Computed values

La6YCd (space group P-62c)
functional: DFT-r2SCAN
shear modulus: 13 GPa
Young's modulus: 34 GPa

trigonal Ca-Hg-Pb compound Ca2Hg11Pb5 (space group P3m1)
functional: anisotropic Eliashberg theory in PBEsol
superconducting temperature by anisotropic Eliashberg theory: 2.8 K